compound, space group, functional, enthalpy of formation [eV per atom]
PtPbS₃, #62, r²SCAN, -0.50